crystal; system; functional; remark; result
amorphous SiO2 with 4.1 OH per nm²; "band of the rock of CH3 bonded to Si (the highest in wavenumber of 3 such; 2 modes per cell) at the reacting site after the step O-H* + SiMe3(NMe2) → O-SiMe2(NMe2)* + CH4, 1.5 nm² cell"; r2SCAN+rVV10; "such values missed their lab check in r2SCAN+rVV10; one small patch, and a learned potential made the glass; noisy force constants; the product may have lower forms"; "harmonic wavenumber of the band's lowest mode 840 cm-1; harmonic wavenumber of the band's highest mode 865 cm-1; harmonic wavenumber (as seen by a field normal to the surface) 854 cm-1; harmonic wavenumber (as seen by a field parallel to the surface) 843 cm-1"
H-passivated Si(111) surface with one H bonded to each top-layer Si; "band of the rock of CH3 bonded to C (mixed with the C-C stretch of CH3 bonded to C; rock of CH3 bonded to N; the lower in wavenumber of 2 such; 3 modes per cell) at the reacting site after the step Si-H* + Hf(NEtMe)4 → Si-Hf(NEtMe)3* + HNEtMe, 1.2 nm² per periodic cell"; r2SCAN+rVV10; the product may have lower forms; "harmonic wavenumber of the band's lowest mode 893 cm-1; harmonic wavenumber of the band's highest mode 904 cm-1"
β-Si3N4(0001) (NH2: 6.0 nm⁻², NH: 6.0 nm⁻²); "band of the rock of CH3 bonded to Si (the highest in wavenumber of 3 such; 3 modes per cell) at the reacting site after the step N-H* + SiMe3Cl → N-SiMe3* + HCl, 1.5 nm² per periodic cell"; r2SCAN+rVV10; "such values missed their lab check in r2SCAN+rVV10; the product may have lower forms"; "harmonic wavenumber of the band's lowest mode 847 cm-1; harmonic wavenumber of the band's highest mode 874 cm-1; harmonic wavenumber (as seen by a field normal to the surface) 866 cm-1; harmonic wavenumber (as seen by a field parallel to the surface) 856 cm-1"